DFT results

low-density a-InGaZnO4 model with ρ = 5.53 g·cm⁻³, O atom (neighbours Ga at 1.83 Å (which has 4 O), Ga at 1.87 Å (3 O), Zn at 1.90 Å (4 O); 3.48 Å from the defect) at an O vacancy (charge 0; the missing O was bonded to 3 In and 1 Ga; nearest metals In at 1.5 Å, Ga at 1.8 Å, In at 2.6 Å, In at 2.7 Å and Ga at 3.2 Å); r2SCAN with a full core hole (remark: such values missed their lab check; a learned potential made the glass; includes a lasting rearrangement of the glass); shift in the O K-edge absorption threshold with respect to the same atom without the defect -0.01 eV; change in oxygen K-edge X-ray absorption centroid energy from that of the same atom without the defect 0.14 eV